Computed values

Within ωB97M-V//r2SCAN+rVV10, CF4 adsorbed on hydroxylated monoclinic HfO2(-111) with 2.3 × 10¹⁴ terminal and 2.3 × 10¹⁴ bridging OH per cm² (coverage 0.76 × 10¹⁴ cm⁻², molecular state) (remark: not checked against measurements) is found to have an adsorption energy (negative if bound) of -0.40 eV.

Within r2SCAN, nitrogen substituting for oxygen in amorphous indium gallium zinc oxide (In:Ga:Zn = 2:3:1) (on a fourfold O site with Ga (1.95, 2.12 Å) and In (2.13, 2.30 Å) neighbors in the pristine host, Fermi energy at the conduction band edge, with respect to ½N2 and ½O2) (remark: a learned potential made the glass; not checked against measurements, and a related check on crystals missed; a single hole may be bound too weakly; one site in one model) is found to have a formation energy (charge 0) of 4.80 eV.